DFT (PBEsol) gives the band of the bend of GeH bonded to three Si (4 modes per cell) at the reacting site before the step H* + H* → H2(g) (at two neighbouring top atoms (Ge-H and Ge-H)) on Si(111):H (supercell cross-section 1.2 nm²) (remark: not checked against measurements) an IIR per cell (E ⊥ surface) of 0.0 km/mol.
DFT (PBEsol) predicts that the band of the bend of OH bonded to Si (mixed with the Si-O stretch of OH bonded to Si; motion of the slab's own bonds; the 3rd highest in wavenumber of 3 such; one mode per cell) at the reacting site before the step (O)2Hf(NEtMe)2* + H2O → (O)2Hf(NEtMe)(OH)* + HNEtMe (earlier: Hf(NEtMe)4 binds at O-H and loses NEtMe as HNEtMe, then the grafted group loses NEtMe as HNEtMe to another O-H) on a-SiO₂ (4.1 OH/nm²) (supercell cross-section 1.5 nm²) (remark: not checked against measurements; one small patch, and a learned potential made the glass; less sure, as it couples to atoms that were held; rough, from few k-points) has an IR intensity per cell summed over both in-plane directions of 340 km/mol.